{"compound": "alpha-TbB₃O₆", "method": "DFT (r2SCAN)", "electron effective mass mn* (density of states) [m_0]": 6.1, "conduction band effective density of states Nc at 300 K [cm⁻³]": 3.8e+20, "splitting between the lowest and second-lowest conduction bands [eV]": 0.25, "effective hole mass [m_0]": 2.2, "DOS effective mass m*_DOS (holes) [m_0]": 3.5, "VB effective density of states at 300 K [cm⁻³]": 1.6e+20}
{"compound": "C₁₅H₂₁N₂P", "space_group": "P1̄", "method": "r2SCAN+rVV10", "electron effective mass mn* (density of states) [m_0]": 6.2, "conduction band effective density of states Nc at 300 K [cm⁻³]": 3.9e+20, "splitting between the lowest and second-lowest conduction bands [eV]": 0.02, "effective hole mass [m_0]": 31, "DOS effective mass m*_DOS (holes) [m_0]": 13, "VB effective density of states at 300 K [cm⁻³]": 1.2e+21}